Calculated properties

- amorphous Se47Ge21S20Te12: r2SCAN+rVV10 (remark: a learned potential made the glass) mass density (ρ) 4.027 g/cc, Young's modulus E 14.5 GPa, mean coordination number ⟨r⟩ 2.44, average bond distance 2.372 Å, formation energy -0.120 eV/atom
- amorphous Te63Sb16Ge14Se7: r2SCAN+rVV10 (remark: a learned potential made the glass) mass density (ρ) 5.550 g/cc, Young's modulus E 19.5 GPa, mean coordination number ⟨r⟩ 2.59, average bond distance 2.753 Å, formation energy 0.0186 eV/atom
- amorphous Al2O3-ZrO2-La2O3 (molar ratio 39.2:46.2:14.6): r2SCAN+rVV10 (remark: a learned potential made the glass) mass density (ρ) 4.642 g/cc, Young's modulus E 116 GPa, mean cation coordination number 5.51, average bond distance 2.087 Å, formation energy -3.47 eV/atom
- amorphous Ge38Se33Te29: r2SCAN+rVV10 (remark: a learned potential made the glass) mass density (ρ) 4.830 g/cc, Young's modulus E 21.2 GPa, mean coordination number ⟨r⟩ 2.77, average bond distance 2.518 Å, formation energy -0.0719 eV/atom
- amorphous SnO2-Ga2O3-In2O3 (16.2 mol% Ga2O3 and 13.6 mol% In2O3, balance SnO2): r2SCAN+rVV10 (remark: a learned potential made the glass) mass density (ρ) 6.403 g/cc, Young's modulus E 125 GPa, mean cation coordination number 5.62, average bond distance 2.055 Å, formation energy -1.82 eV/atom
- amorphous Te67As33: r2SCAN+rVV10 (remark: a learned potential made the glass) mass density (ρ) 5.450 g/cc, Young's modulus E 18.0 GPa, mean coordination number ⟨r⟩ 2.43, average bond distance 2.694 Å, formation energy 0.122 eV/atom
- amorphous Te53Sb17In16Ge14: r2SCAN+rVV10 (remark: a learned potential made the glass) mass density (ρ) 5.791 g/cc, Young's modulus E 24.6 GPa, mean coordination number ⟨r⟩ 3.00, average bond distance 2.848 Å, formation energy -0.0885 eV/atom
- amorphous S79Ge21: a learned potential mass density (ρ) 2.269 g/cc, total atom concentration 33.67 atoms/nm³, average coordination 2.426
- amorphous Te56.6Ge18As13Se12.4: a learned potential mass density (ρ) 5.098 g/cc, total atom concentration 29.29 atoms/nm³, average coordination 2.587
- amorphous Al2O3-Li2O-SiO2 (molar ratio 64.5:22.4:13.1): r2SCAN+rVV10 (remark: a learned potential made the glass) mass density (ρ) 2.793 g/cc, Young's modulus E 120 GPa, mean cation coordination number 4.22, average bond distance 1.824 Å, formation energy -3.06 eV/atom
- amorphous Te65Si23Ge6Sb6: r2SCAN+rVV10 (remark: a learned potential made the glass) mass density (ρ) 4.752 g/cc, Young's modulus E 18.8 GPa, mean coordination number ⟨r⟩ 2.67, average bond distance 2.605 Å, formation energy 0.0222 eV/atom
- amorphous Ta2O5-HfO2 (molar ratio 80.2:19.8): r2SCAN+rVV10 (remark: a learned potential made the glass) mass density (ρ) 7.620 g/cc, Young's modulus E 88.8 GPa, mean cation coordination number 5.61, average bond distance 1.972 Å, formation energy -3.08 eV/atom
- amorphous Fe51Co18Ta17P14: DFT (r2SCAN) (remark: a learned potential made the glass) mass density (ρ) 9.793 g/cc, mean coordination number ⟨r⟩ 12.4, average bond distance 2.622 Å, formation energy -0.0958 eV/atom
- amorphous ZrO2-Ta2O5-HfO2-SrO (molar ratio 61.3:15.6:16.2:6.9): r2SCAN+rVV10 (remark: a learned potential made the glass) mass density (ρ) 6.724 g/cc, Young's modulus E 114 GPa, mean cation coordination number 6.34, average bond distance 2.128 Å, formation energy -3.47 eV/atom
- non-crystalline Si₃₁.₅Al₆.₉O₃₈.₂N₂₃.₄: a learned potential mass density (ρ) 2.673 g/cc, total atom concentration 80.11 atoms/nm³, mean cation coordination number 4.023
- amorphous Si5Te50Se45: r2SCAN+rVV10 (remark: a learned potential made the glass) mass density (ρ) 5.031 g/cc, Young's modulus E 17.0 GPa, mean coordination number ⟨r⟩ 2.25, average bond distance 2.596 Å, formation energy 0.0319 eV/atom
- amorphous Hf67Si25Sr8 oxide: r2SCAN+rVV10 (remark: a learned potential made the glass) mass density (ρ) 7.271 g/cc, Young's modulus E 119 GPa, mean cation coordination number 5.83, average bond distance 2.078 Å, formation energy -3.51 eV/atom
- amorphous SnO2-ZnO-In2O3 (25.6 mol% ZnO and 2.6 mol% In2O3, balance SnO2): r2SCAN+rVV10 (remark: a learned potential made the glass) mass density (ρ) 6.478 g/cc, Young's modulus E 123 GPa, mean cation coordination number 5.47, average bond distance 2.053 Å, formation energy -1.73 eV/atom
- amorphous Sb37Ge31Se32: r2SCAN+rVV10 (remark: a learned potential made the glass) mass density (ρ) 5.353 g/cc, Young's modulus E 32.3 GPa, mean coordination number ⟨r⟩ 3.06, average bond distance 2.631 Å, formation energy -0.00772 eV/atom
- amorphous Ta2O5-Y2O3-Al2O3 (molar ratio 59:22:19): r2SCAN+rVV10 (remark: a learned potential made the glass) mass density (ρ) 6.715 g/cc, Young's modulus E 102 GPa, mean cation coordination number 5.74, average bond distance 2.028 Å, formation energy -3.24 eV/atom
- amorphous In84Si10Sn6 oxide: r2SCAN+rVV10 (remark: a learned potential made the glass) mass density (ρ) 6.431 g/cc, Young's modulus E 110 GPa, mean cation coordination number 5.47, average bond distance 2.116 Å, formation energy -1.91 eV/atom
- amorphous Sb27As17Si12Se44: r2SCAN+rVV10 (remark: a learned potential made the glass) mass density (ρ) 4.644 g/cc, Young's modulus E 18.7 GPa, mean coordination number ⟨r⟩ 2.72, average bond distance 2.529 Å, formation energy -0.159 eV/atom
- amorphous Te66Ge21Sb13: r2SCAN+rVV10 (remark: a learned potential made the glass) mass density (ρ) 5.572 g/cc, Young's modulus E 20.9 GPa, mean coordination number ⟨r⟩ 2.67, average bond distance 2.758 Å, formation energy 0.0406 eV/atom
- amorphous Te83As17: r2SCAN+rVV10 (remark: a learned potential made the glass) mass density (ρ) 5.570 g/cc, Young's modulus E 18.5 GPa, mean coordination number ⟨r⟩ 2.38, average bond distance 2.767 Å, formation energy 0.124 eV/atom
- amorphous Se57Sb31As6Si6: r2SCAN+rVV10 (remark: a learned potential made the glass) mass density (ρ) 4.799 g/cc, Young's modulus E 16.6 GPa, mean coordination number ⟨r⟩ 2.58, average bond distance 2.564 Å, formation energy -0.205 eV/atom
- amorphous SiO2-P2O5-La2O3 (molar ratio 92.5:4.3:3.2): r2SCAN+rVV10 (remark: a learned potential made the glass) mass density (ρ) 2.592 g/cc, Young's modulus E 70.5 GPa, mean cation coordination number 4.17, average bond distance 1.699 Å, formation energy -2.96 eV/atom
- amorphous Co60Si20B11Y9: DFT (r2SCAN) (remark: a learned potential made the glass) mass density (ρ) 6.945 g/cc, mean coordination number ⟨r⟩ 11.6, average bond distance 2.544 Å, formation energy -0.192 eV/atom
- amorphous S58As37Ag5: r2SCAN+rVV10 (remark: a learned potential made the glass) mass density (ρ) 3.431 g/cc, Young's modulus E 19.3 GPa, mean coordination number ⟨r⟩ 2.58, average bond distance 2.329 Å, formation energy -0.0498 eV/atom
- amorphous Al2O3-MgO-Y2O3 (molar ratio 52.8:40:7.2): r2SCAN+rVV10 (remark: a learned potential made the glass) mass density (ρ) 3.340 g/cc, Young's modulus E 136 GPa, mean cation coordination number 4.79, average bond distance 1.922 Å, formation energy -3.22 eV/atom
- amorphous Bi51Ti49 oxide: r2SCAN+rVV10 (remark: a learned potential made the glass) mass density (ρ) 6.742 g/cc, Young's modulus E 75.9 GPa, mean cation coordination number 5.65, average bond distance 2.142 Å, formation energy -2.40 eV/atom
- amorphous Se61Sb30Ge9: r2SCAN+rVV10 (remark: a learned potential made the glass) mass density (ρ) 4.975 g/cc, Young's modulus E 19.2 GPa, mean coordination number ⟨r⟩ 2.56, average bond distance 2.568 Å, formation energy -0.200 eV/atom
- amorphous S54Ge31As15: r2SCAN+rVV10 (remark: a learned potential made the glass) mass density (ρ) 3.271 g/cc, Young's modulus E 25.5 GPa, mean coordination number ⟨r⟩ 2.75, average bond distance 2.296 Å, formation energy -0.203 eV/atom